First-principles data

crystal	space group	case	theory	remark	result
silver aluminum disulfide (AgAlS2)	No. 33	+3% axial strain in the [001] direction	HSE12s	-	average electron effective mass 0.24 m_0
Co4Pd3Ni3	P3m1	+2% uniaxial strain along [11-20]	HISS	-	calculated band gap E_g 0.00 eV
MnReB8	P2/m	-	PET-OMat-S (machine-learned potential)	-	formation energy per atom -0.16 eV atom⁻¹
FeRh2In	No. 123	-	DFT-PBEsol	-	cell volume per atom 14.6 Å^3/atom
HfPt3	Pm-3m	on the lattice of CrPt3	rSCAN	-	DOS near E_F (about ±0.2 eV) 0.064 states/eV per atom
Ba3Zn2Pb2Si2	Cm	-	MACE-MPA-0 (machine-learned potential)	-	formation energy per atom -0.35 eV atom⁻¹
RbTiBr3	No. 194	under biaxial strain of -1.6% in the (11-20) plane	DFT (LDA)	-	DOS near E_F (about ±0.2 eV) 0.505 states/eV per atom; maximum site-projected spin moment 1.026 μB
PtSbSe	No. 31	-	PET-OMAD-S (machine-learned potential)	-	bulk modulus B 101 GPa
ScBN2	No. 12	-	r²SCAN+rVV10	-	mean bond length between the Sc site and its 3 nearest neighbours 2.229 Å
SnSiGeO6	No. 1	under biaxial strain of +1.6% in the (010) plane	DFT-r2SCAN	-	unit cell dimension a 4.956 Å; lattice parameter b 5.146 Å; c 5.848 Å; density 3.989 g/cm3; nearest-neighbor distance averaged over all atoms 1.699 Å; shortest Si–neighbor distance in the first coordination shell 1.617 Å
Au4MnSe4	No. 121	-	DFT-PBEsol	-	cell volume per atom 22.9 Å^3/atom
CaMgPH	No. 166	under biaxial strain of +1% in the (0001) plane	HLE17	-	average electron effective mass 0.58 m_0
RuW3Ni2Ag2Al8	No. 69	-	DFT (LDA)	doubtful: it includes the strain energy of another functional's geometry	formation energy per atom -0.17 eV atom⁻¹
Ti2ZrSe5Te	No. 156	under biaxial strain of +3% in the (0001) plane	optPBE-vdW	doubtful: the average over energy may be far from the value at the Fermi level itself, and can even change the other way	DOS near E_F (about ±0.2 eV) 0.285 states/eV per atom
Ga3AlNSb3	No. 160	-	SevenNet-l3i5 (machine-learned potential)	without LO-TO splitting	highest phonon wavenumber at q = 0 (without LO–TO splitting) 649 cm⁻¹
C3H6N2S	No. 14	under 2 GPa pressure	HSE06+D3(BJ)	doubtful: the cell isn't fully relaxed	calculated lowest direct band-gap energy E_dir 4.757 eV
AgAuZnSiS4	No. 82	under biaxial strain of -1% in the (001) plane	DFT-PBEsol	-	average electron effective mass 0.15 m_0
dinickel silicide (Ni2Si)	No. 225	same cell size and shape as Pd2Si	PET-OMat-S (machine-learned potential)	-	lowest zone-center optical phonon frequency (negative if imaginary) 138.7 cm⁻¹
InGaAlSb3	No. 6	-	DFT-r2SCAN	doubtful: it includes the strain energy of another functional's geometry	E − E(I4mm ordering) -1.246 meV per atom
Ti4FeAu	No. 123	-	RPA@r²SCAN	-	formation energy per atom -0.26 eV atom⁻¹
Nb5MoRu4	No. 123	-	DFT-PBEsol	-	formation energy per atom -0.19 eV atom⁻¹
Al3B3As4Sb2	No. 156	-	AM05	-	cell volume per atom 19.7 Å^3/atom
BaCu2O2	I41/amd	+2% uniaxial strain along [001]	B3PW91	-	calculated lowest direct band-gap energy E_dir 3.255 eV
ordered PbHf0.5Zr0.5F6	No. 21	-	DFT-PBEsol	-	calculated lowest direct band-gap energy E_dir 4.993 eV